Calculated properties

We ran DFT-r2SCAN on GaAlB2N4 (Pm) and found that its shortest distance from N to its first shell of neighbours is 1.543 Å and its longest distance from N to its first shell of neighbours is 1.684 Å. When LaHfGe (Fmmm) is calculated with DFT-r2SCAN, the density of states within about 0.4 eV of the Fermi level is 1.140 states/eV per atom and the highest zone-centre vibration of the computed cell is 179.9 cm⁻¹. When BaCa2P2 (P-3m1) (+3% axial strain in the [11-20] direction) is calculated with DFT-r2SCAN, the lowest optical phonon at the zone centre (negative if imaginary) is 77.56 cm⁻¹, the mean electronic relative permittivity is 6.097 and the long-wavelength refractive index (mean over directions) is 2.469. When Cu2SnO2 (C2/c) is calculated with PET-MAD-S 1.6 (machine-learned potential), the lowest optical phonon at the zone centre (negative if imaginary) is 40.26 cm⁻¹, the mean lattice thermal conductivity at 300 K is 2.878 W/(m K) and the mean lattice thermal conductivity at 300 K with a single isotope of each element is 2.904 W/(m K).